Within r2SCAN, C15 ScIr₂ is found to have a calculated band gap of 0.00 eV. Experimentally, ScIr2 (Fd-3m) has a band gap of 0 eV (C15, a metal, no gap). Within HSE06, SnPN₃ [P2₁, monoclinic] is found to have a volume of 13.6 Å³ per atom. samarium oxysulfide (Sm₂O₂S) [P-3m1, trigonal] was studied in a model fitted to full electron-phonon transport (PBEsol, on bands fitted to HSE06's), where its best power factor with holes, as a mean over directions, by a model fitted to full matrix elements equals 5.5 μW/(cm K²) and its best power factor with electrons, as a mean over directions, by a model fitted to full matrix elements equals 4.8 μW/(cm K²). MgNi₃Si₂ [Imma, orthorhombic] was studied in r2SCAN, where its bulk modulus equals 154 GPa. Within r2SCAN, T2-MgAl₂C₂ is found to have an electron-phonon coupling λ with 0.05 holes per atom in r2SCAN of 0.21, a logarithmic mean energy of the phonons that couple with 0.05 holes per atom in r2SCAN of 38.3 meV, a superconducting temperature by anisotropic theory with 0.05 holes per atom in r2SCAN of 0.0 K and a superconducting temperature with 0.05 holes per atom in r2SCAN of 0.0 K. Within r2SCAN, Zr₂N₂Se [P6₃/mmc, hexagonal] is found to have a formation energy of -1.89 eV per atom. Within r²SCAN+rVV10, Hg₂SiF₅ [Cm, monoclinic] is found to have a bulk modulus of 23 GPa. Within Boltzmann equation in PET-OMat, on a structure that the potential relaxed and DFT didn't, V3Si2O8 [P21/c] (temperature: 300, grain: 20) (remark: without scattering by spins) is found to have a mean lattice thermal conductivity at 300 K by the Boltzmann equation in a learned potential of 12.37 W/(m K), a lattice thermal conductivity in its best direction at 300 K by the Boltzmann equation in a learned potential of 14.80 W/(m K), a lattice thermal conductivity in its worst direction at 300 K by the Boltzmann equation in a learned potential of 8.83 W/(m K), a ratio of the best direction's lattice thermal conductivity to the worst's at 300 K by the Boltzmann equation in a learned potential of 1.68, a mean lattice thermal conductivity with one isotope of each element at 300 K by the Boltzmann equation in a learned potential of 12.39 W/(m K) and a lattice thermal conductivity along a at 300 K by the Boltzmann equation in a learned potential of 10.44 W/(m K). Ca2ZrO4 [Pbam] was studied in a fit to the RPA's screening (on r²SCAN's bands), where its inverse range of the screening equals 1.43 Å⁻¹. a CaTi₂SnO₆(011) slab [Pmc2₁, orthorhombic] was studied in r²SCAN+rVV10, where its surface energy equals 1.03 J/m². a CsDyO₂(0001) slab [P6₃/mmc, hexagonal] was studied in r2SCAN (remark: 4f levels left out), where its ionization potential equals 2.09 eV. Within r2SCAN, HfAs [Fm-3m, cubic] is found to have a volume of 19.7 Å³ per atom.